DFT results

Formula; Space group; Theory; Magnetic moment [Bohr magnetons per atom]
GaSb2Te; P4/mmm; r²SCAN+rVV10; 0.00